Simulation summary

Q: What does r²SCAN give for Ca2HfZr3Ir4 (C222)?
A: The average distance d_avg from Zr to the 4 nearest atoms is 2.691 Å.